ordered Mg₀.₅Cd₀.₅Se (P4̄m2, No. 115) by an optimally tuned hybrid (PBE-based) => tuned short-range exact-exchange mixing parameter 37.5 %, ⟨r²⟩ − ⟨r⟩² of the Wannier function used for tuning 2.71 Å²
CsMgI₃ (P6₃/mmc, No. 194) by an optimally tuned hybrid (PBE-based) => tuned short-range exact-exchange mixing parameter 46.8 %, ⟨r²⟩ − ⟨r⟩² of the Wannier function used for tuning 2.50 Å²
Ba₃Ti₂O₇ (Fmm2, No. 42) by an optimally tuned hybrid (PBE-based) => tuned short-range exact-exchange mixing parameter 21.4 %, ⟨r²⟩ − ⟨r⟩² of the Wannier function used for tuning 1.63 Å²
ordered MgSn₀.₅Ge₀.₅N₂ (Pc, No. 7) by an optimally tuned hybrid (PBE-based) => tuned short-range exact-exchange mixing parameter 22.9 %, ⟨r²⟩ − ⟨r⟩² of the Wannier function used for tuning 1.40 Å²
Ag₃PO₄ (P3̄m1, No. 164), permittivity: HSE06 by an optimally tuned hybrid (PBE-based, from HSE06's permittivity) => tuned short-range exact-exchange mixing parameter 37.0 %, ⟨r²⟩ − ⟨r⟩² of the Wannier function used for tuning 1.03 Å²
ordered Mg₀.₇₅Hg₀.₂₅S (P4̄3m, No. 215) by an optimally tuned hybrid (PBE-based) => tuned short-range exact-exchange mixing parameter 32.9 %, ⟨r²⟩ − ⟨r⟩² of the Wannier function used for tuning 2.83 Å²
eulytine (Bi₄Si₃O₁₂) by an optimally tuned hybrid (PBE-based) => tuned short-range exact-exchange mixing parameter 27.5 %, ⟨r²⟩ − ⟨r⟩² of the Wannier function used for tuning 0.98 Å²
S₂Br₂ (Aea2, No. 41) by an optimally tuned hybrid (PBE-based) => tuned short-range exact-exchange mixing parameter 36.9 %, ⟨r²⟩ − ⟨r⟩² of the Wannier function used for tuning 4.60 Å²
Ag2CdSiS4 (Pc) by an optimally tuned hybrid (PBE-based) => tuned short-range exact-exchange mixing parameter 30.3 %, ⟨r²⟩ − ⟨r⟩² of the Wannier function used for tuning 2.17 Å²
Rb₃BAs₂ (C2/c, No. 15) by an optimally tuned hybrid (PBE-based) => tuned short-range exact-exchange mixing parameter 33.1 %, ⟨r²⟩ − ⟨r⟩² of the Wannier function used for tuning 6.88 Å²
Cu2SiSe3 (Cc) by an optimally tuned hybrid (PBE-based) => tuned short-range exact-exchange mixing parameter 26.4 %, ⟨r²⟩ − ⟨r⟩² of the Wannier function used for tuning 3.30 Å²
BiF3 (Pnma) by an optimally tuned hybrid (PBE-based) => tuned short-range exact-exchange mixing parameter 35.7 %, ⟨r²⟩ − ⟨r⟩² of the Wannier function used for tuning 0.59 Å²
CaHgZn₂S₄ (I4̄2m, No. 121) by an optimally tuned hybrid (PBE-based) => tuned short-range exact-exchange mixing parameter 30.5 %, ⟨r²⟩ − ⟨r⟩² of the Wannier function used for tuning 2.43 Å²
ordered Cd₀.₂Zn₀.₈S (Imm2, No. 44) by an optimally tuned hybrid (PBE-based) => tuned short-range exact-exchange mixing parameter 31.3 %, ⟨r²⟩ − ⟨r⟩² of the Wannier function used for tuning 2.77 Å²
spinel CdAl₂O₄ (Fd3̄m, No. 227) by an optimally tuned hybrid (PBE-based) => tuned short-range exact-exchange mixing parameter 31.0 %, ⟨r²⟩ − ⟨r⟩² of the Wannier function used for tuning 0.94 Å²
Ca₅Al₂Sb₆ (Pbam, No. 55) by an optimally tuned hybrid (PBE-based) => tuned short-range exact-exchange mixing parameter 31.4 %, ⟨r²⟩ − ⟨r⟩² of the Wannier function used for tuning 3.94 Å²